First-principles data

S5 Sb2 Si2 Te1 (space group P1, #1); rev-vdW-DF2 (remark: doubtful); average electron effective mass: 0.23 m0